1. triclinic Cu₂CdP₈ (#1): strained cells' stresses (r²SCAN+rVV10) longitudinal modulus, as AMSET was given it 133 GPa
2. chalcopyrite silver indium ditelluride, temperature: 600, bands: hse06, carriers: holes, doping: 19: strained cells' stresses (r²SCAN) longitudinal modulus, as AMSET was given it 60 GPa
3. rhombohedral NaLaZr₂N₄ (#166), temperature: 300, bands: hse06, carriers: electrons, doping: 19: strained cells' stresses (r²SCAN) longitudinal modulus, as AMSET was given it 223 GPa
4. Cu2HgTiTe4 (P-42m), temperature: 600, bands: hse06, carriers: holes, doping: 19: strained cells' stresses (r²SCAN) longitudinal modulus, as AMSET was given it 50 GPa
5. rhombohedral Li₅SrMgBi₂Sb (#160): strained cells' stresses (r²SCAN+rVV10) longitudinal modulus, as AMSET was given it 65 GPa
6. trigonal copper antimony ditelluride (#156), temperature: 300, bands: hse06, carriers: holes, doping: 19: strained cells' stresses (r²SCAN) longitudinal modulus, as AMSET was given it 86 GPa
7. cubic IrSbTe (#198), temperature: 900, bands: hse06, carriers: holes, doping: 19: strained cells' stresses (r²SCAN) longitudinal modulus, as AMSET was given it 252 GPa
8. orthorhombic Y₃InSe₆ (#36): strained cells' stresses (r²SCAN+rVV10) longitudinal modulus, as AMSET was given it 95 GPa
9. rhombohedral CaMg₄SnBi₂ (#166), temperature: 900, bands: hse06, carriers: electrons, doping: 19: strained cells' stresses (r²SCAN) longitudinal modulus, as AMSET was given it 80 GPa
10. orthorhombic silver gallium ditelluride (#33), temperature: 900, bands: hse06, carriers: electrons, doping: 19: strained cells' stresses (r²SCAN) longitudinal modulus, as AMSET was given it 69 GPa
11. cubic MoSBr (#216), temperature: 900, bands: hse06, carriers: electrons, doping: 19: strained cells' stresses (r²SCAN) longitudinal modulus, as AMSET was given it 107 GPa
12. monoclinic GaSiO₂N (#12), temperature: 300, bands: hse06, carriers: electrons, doping: 19: strained cells' stresses (r²SCAN) longitudinal modulus, as AMSET was given it 394 GPa
13. orthorhombic MgCdSb₄ (#22), temperature: 600, bands: hse06, carriers: electrons, doping: 19: strained cells' stresses (r²SCAN+rVV10) longitudinal modulus, as AMSET was given it 55 GPa
14. orthorhombic Ag₂GeTe₃ (#36), temperature: 600, bands: hse06, carriers: holes, doping: 19: strained cells' stresses (r²SCAN+rVV10) longitudinal modulus, as AMSET was given it 64 GPa
15. Ba2Pb3O8 (C2/m), temperature: 900, bands: hse06, carriers: electrons, doping: 19: strained cells' stresses (r²SCAN) longitudinal modulus, as AMSET was given it 124 GPa
16. Sr3SnI2 (C2/m), temperature: 900, bands: hse06, carriers: electrons, doping: 19: strained cells' stresses (r²SCAN+rVV10) longitudinal modulus, as AMSET was given it 38 GPa
17. tetragonal copper tantalum telluride (#111), temperature: 600, bands: hse06, carriers: holes, doping: 19: strained cells' stresses (r²SCAN+rVV10) longitudinal modulus, as AMSET was given it 48 GPa
18. rhombohedral BaSrBiI (#160), temperature: 900, bands: hse06, carriers: electrons, doping: 19: strained cells' stresses (r²SCAN+rVV10) longitudinal modulus, as AMSET was given it 41 GPa
19. zinc-blende beryllium polonide, temperature: 600, bands: hse06, carriers: electrons, doping: 19: strained cells' stresses (r²SCAN) longitudinal modulus, as AMSET was given it 97 GPa
20. monoclinic mercury(I) tungstate (#15), temperature: 600, bands: hse06, carriers: holes, doping: 19: strained cells' stresses (r²SCAN+U) longitudinal modulus, as AMSET was given it 91 GPa
21. CuAgP4 (P-1), temperature: 600, bands: hse06, carriers: holes, doping: 19: strained cells' stresses (r²SCAN) longitudinal modulus, as AMSET was given it 136 GPa
22. tetragonal MgCd₇Te₁₆ (#81): strained cells' stresses (r²SCAN+rVV10) longitudinal modulus, as AMSET was given it 40 GPa
23. trigonal CsCu₃O₂ (#164), temperature: 900, bands: hse06, carriers: electrons, doping: 19: strained cells' stresses (r²SCAN) longitudinal modulus, as AMSET was given it 34 GPa
24. triclinic silicon sesquitelluride (#1), temperature: 900, bands: hse06, carriers: electrons, doping: 19: strained cells' stresses (r²SCAN+rVV10) longitudinal modulus, as AMSET was given it 26 GPa
25. orthorhombic LiYSnTe₃ (#44), temperature: 600, bands: hse06, carriers: holes, doping: 19: strained cells' stresses (r²SCAN+rVV10) longitudinal modulus, as AMSET was given it 71 GPa
26. NaPb2LaSe4 (Imma), temperature: 600, bands: hse06, carriers: holes, doping: 19: strained cells' stresses (r²SCAN) longitudinal modulus, as AMSET was given it 76 GPa
27. orthorhombic indium(II) sulfide (#61), temperature: 600, bands: hse06, carriers: holes, doping: 19: strained cells' stresses (r²SCAN) longitudinal modulus, as AMSET was given it 46 GPa
28. hexagonal CdBr (#194), temperature: 600, bands: hse06, carriers: holes, doping: 19: strained cells' stresses (r²SCAN+rVV10) longitudinal modulus, as AMSET was given it 30 GPa
29. monoclinic SrGa₂P₂ (#10), temperature: 900, bands: hse06, carriers: holes, doping: 19: strained cells' stresses (r²SCAN) longitudinal modulus, as AMSET was given it 128 GPa
30. MoTe2 (R-3m), temperature: 600, carriers: electrons, doping: 19: strained cells' stresses (r²SCAN+rVV10) longitudinal modulus, as AMSET was given it 68 GPa
31. LuSc5Au6Sb8 (I-4), temperature: 600, bands: hse06, carriers: electrons, doping: 19: strained cells' stresses (r²SCAN+rVV10) longitudinal modulus, as AMSET was given it 147 GPa
32. tetragonal ZnBiSb (#92), temperature: 600, bands: hse06, carriers: electrons, doping: 19: strained cells' stresses (r²SCAN) longitudinal modulus, as AMSET was given it 65 GPa